Q: What does MACE-MPA-0 (machine-learned potential) give for Ga substituting for Pt (next to 3 Pt and 3 Te) in Pt2Te3 (C2/m) (1 in 12)?
A: The substitution energy E<sub>sub</sub> is 0.63 eV.

Q: What does DFT (LDA) give for a beryllium substitutional on nickel (Be<sub>Ni</sub>) (14-fold site) in Ni<sub>2</sub>Ge (nickel germanide) (P6<sub>3</sub>/mmc, #194) (sublattice concentration 1/24) (remark: doubtful: it includes the strain energy of another functional's geometry)?
A: The substitution energy E<sub>sub</sub> is 0.20 eV.

Q: What does rev-vdW-DF2 give for Au4As4SeS3 (P1)?
A: The computed band gap is 0.22 eV.

Q: What does DFT (LDA) give for Al substituting for Ga (site 2 of 2) in In4Ga3Sb7 (I-4m2) (1 in 6) (remark: doubtful: it includes the strain energy of another functional's geometry)?
A: The substitution energy E<sub>sub</sub> is -0.08 eV.

Task: estimate the DFT-HSE06 result for a silver substitutional on copper (Ag<sub>Cu</sub>) in Cu<sub>2</sub>CdSiSe<sub>2</sub>Te<sub>2</sub> (Fmm2, #42) (with 6.25% silver).
Answer: length of lattice vector a 8.395 Å, b-axis lattice constant 8.523 Å, lattice parameter c 11.46 Å, mean distance between the dopant and its 4 nearest neighbours 2.688 Å and change in average atomic volume 0.753 %

Q: What does DFT-PBEsol give for a copper substitutional on chromium (Cu<sub>Cr</sub>) in CrSnO<sub>2</sub> (chromium tin oxide) (P6<sub>3</sub>/mmc, #194) (sublattice concentration 1/8)?
A: The substitution energy E<sub>sub</sub> is 2.99 eV.

Task: estimate the r2SCAN+rVV10 result for a cadmium substitutional on indium (Cd<sub>In</sub>) in intermetallic Ni<sub>3</sub>AuInBi (P3m1, #156) (sublattice concentration 1/6).
Answer: density of states N(E) averaged over approximately E<sub>F</sub> ± 0.4 eV 0.554 states/eV per atom

Task: estimate the DFT-PBEsol result for Ba2Mg17 (R-3m).
Answer: density of states N(E) averaged over approximately E<sub>F</sub> ± 0.4 eV 0.521 states/eV per atom

Task: estimate the DFT-PBEsol result for intermetallic Nb<sub>3</sub>MoRu<sub>2</sub> (P4/mmm, #123).
Answer: c<sub>44</sub> 78.97 GPa, Poisson's ratio ν<sub>H</sub> in the Hill approximation 0.357, isotropic aggregate V<sub>P</sub> 5.867 km/s, aggregate shear-wave velocity V<sub>S</sub> 2.766 km/s and Debye temperature from elastic wave velocities 369.9 K

Q: What does DFT-HSE06 give for Sc<sub>2</sub>CuS<sub>2</sub>Te<sub>2</sub>O<sub>14</sub> (P-1, #2)?
A: The net spin moment is 0.05 μB per atom.

Task: estimate the DFT-PBEsol result for the (010) surface of MgZnS2 (Pmc21) (6.8 Å film).
Answer: computed E<sub>g</sub>^dir 2.935 eV

Q: What does DFT-PBEsol give for a cobalt substitutional on molybdenum (Co<sub>Mo</sub>) in wolframite-type NiMoO<sub>4</sub> (P2/c, #13) (sublattice concentration 1/4)?
A: The length of lattice vector a is 4.394 Å, the b-axis lattice constant is 5.454 Å, the lattice parameter c is 4.861 Å, the mean distance between the dopant and its 6 nearest neighbours is 1.896 Å and the change in average atomic volume is -5.224 %.

Task: estimate the DFT (LDA) result for the (11-20) surface of Ni2Cu4Al (R3m) (6.4 Å film).
Answer: DOS spin polarization near E<sub>F</sub> -29.80 %

Task: estimate the SevenNet-l3i5 (machine-learned potential) result for MgHgZn<sub>6</sub>S<sub>4</sub>Te<sub>4</sub> (Pm, #6).
Answer: ω<sub>max</sub>(Γ) of the simulation cell 292.7 cm-1 and ΔH<sub>mix</sub> relative to MgZn<sub>3</sub>S<sub>2</sub>Te<sub>2</sub> (R3m) and HgZn<sub>3</sub>S<sub>2</sub>Te<sub>2</sub> (R3m) 0.056 meV/atom

Task: estimate the vdW-DF2 result for a neutral missing silicon atom (v<sub>Si</sub>) (site 3 of 4) in Sn<sub>2</sub>Si<sub>4</sub>C<sub>3</sub>Ge<sub>3</sub> (Pm, #6) (periodic cell with 24 atoms).
Answer: density of states N(E) averaged over approximately E<sub>F</sub> ± 0.4 eV 0.251 states/eV per atom

Q: What does r2SCAN+SOC give for Sc<sub>2</sub>PBi (11-20) (R-3m, #166) (thickness t = 5.7 Å)?
A: The computed band gap is 0.00 eV.

Task: estimate the DFT-HSE06 result for an iridium substitutional on rhodium (Ir<sub>Rh</sub>) in intermetallic ScRh<sub>2</sub>Ni (P4/mmm, #123) (sublattice concentration 1/16).
Answer: density of states N(E) averaged over approximately E<sub>F</sub> ± 0.4 eV 0.701 states/eV per atom

Task: estimate the DFT-r2SCAN result for Pd<sub>3</sub>PtSi<sub>4</sub> (palladium platinum silicide) (Pm, #6).
Answer: D<sub>calc</sub> 8.758 g/cm3, mean distance to the closest neighbouring atom 2.429 Å, length of lattice vector a 5.569 Å, b-axis lattice constant 3.515 Å, lattice parameter c 6.070 Å and lattice parameter β (conventional cell) 90.03 degrees

Task: estimate the optB88-vdW result for Y<sub>6</sub>FeSb<sub>2</sub> (yttrium iron antimonide) (P-62m, #189).
Answer: density of states N(E) averaged over approximately E<sub>F</sub> ± 0.4 eV 1.057 states/eV per atom, DOS spin polarization near E<sub>F</sub> 4.68 % and largest atomic spin magnetic moment 1.250 μB

Q: What does DFT-r2SCAN give for intermetallic AuAgIn (100) (P4/nmm, #129) (thickness t = 8.9 Å) (remark: doubtful)?
A: The density of states N(E) averaged over approximately E<sub>F</sub> ± 0.2 eV is 0.294 states/eV per atom.

Q: What does MACE-MPA-0 (machine-learned potential) give for Sr4CuAg3Zn2 (Cm)?
A: The B<sub>0</sub> is 21 GPa.

Q: What does r2SCAN+rVV10 give for InGaAl2P2As2 (Cm, #8)?
A: The mean atomic volume is 22.7 Å³ per atom.

Q: What does MACE-MPA-0 (machine-learned potential) give for Ti<sub>8</sub>C<sub>2</sub>N (001) (C2/m, #12) (thickness t = 4.5 Å)?
A: The surface energy per unit area is 1.77 J/m2.

Q: What does vdW-DF2 give for a neutral missing platinum atom (v<sub>Pt</sub>) (6-fold site) in intermetallic Sr<sub>2</sub>CaPt<sub>8</sub>Pd (C2/m, #12) (periodic cell with 36 atoms)?
A: The density of states N(E) averaged over approximately E<sub>F</sub> ± 0.4 eV is 0.590 states/eV per atom.